| compound | symmetry | case | theory | remark | result |
|---|---|---|---|---|---|
| intermetallic VCo4Al5(110) surface | No. 123 | 7.9 Å film | r2SCAN+rVV10 | - | surface formation energy 2.60 J m-2 |
| Ni3Sn-type Ti3In | - | - | AM05 | - | electronic DOS in a window of about ±0.4 eV centered on the Fermi energy 1.274 states/eV per atom |
| Sr2CoTcO6 (strontium cobalt technetium oxide) | No. 87 | (100) facet, 10.9 Å film | HISS | not the ground state; doubtful: this k-mesh is coarse for a metal | electron affinity (EA) 4.27 eV |
| WCr2 | P63/mmc | (10-10) surface, 12.4 Å film | PBEsol | - | electronic DOS in a window of about ±0.2 eV centered on the Fermi energy 1.309 states/eV per atom |